Simulation summary

K2HgSnSe4 (No. 121) (under biaxial strain of -3% in the (001) plane) was studied in PBEsol (remark: without LO-TO splitting), where its highest zone-center phonon frequency equals 235 cm-1. Within r2SCAN+rVV10, ordered SrSn0.5Si0.5O3 (No. 4) is found to have a volume of 15 Å³/atom. Within LDA, Ag2CuPS4 (No. 82) is found to have a hole mass (harmonic mean over directions) of 0.777 m_e. Within MACE-MPA-0 (machine-learned potential), SrCuYS3 (No. 63) is found to have a bulk modulus of 54 GPa. Si2Ge3C (No. 44) was studied in SCAN+rVV10, where its computed band gap equals 0.0 eV. Within PET-OMat-S (machine-learned potential), Co3RhAs4 (No. 6) is found to have a formation energy of -0.3 eV/atom. Within MVS, ordered AlSi0.25Ge0.75P (No. 8) is found to have a computed smallest direct gap of 1.347 eV. Within rMS-RPBEl, LaPtZn2 (No. 160) is found to have a computed band gap of 0.0 eV.